First-principles data

Crystal	Space group	Case	Functional	Remark	Result
the reaction ZrF4* → ZrF3* + F* on Si-terminated ZrSi2(021) (axes c < a < b)	-	-	RPBE//rev-vdW-DF2	an earlier saddle may be higher; only an estimate, as no saddle converged; the reactant is unbound in this method, so this means little; the top lies below the separated reactants or products	reaction barrier measured from the adsorbed reactant -0.10 eV
MgO	Fm-3m	F on O's site next to N on O's site, charge +1, spin 1/2, about C2 symmetry, nucleus: N with 6 Mg at 2.10 to 2.17 Å, part of the defect and with the most spin	DD-PBE0 on HSE06 geometries	-	isotropic hyperfine parameter A$_{iso}$ of ¹⁴N 11.7 MHz; ¹⁴N dipolar HFCC A$_{dip}$ (A∥ = A$_{iso}$ + 2A_dip) 36.1 MHz; ¹⁴N quadrupole coupling constant e²qQ/h 6.96 MHz; site spin magnetisation (Voronoi-cell integration) 0.802 electrons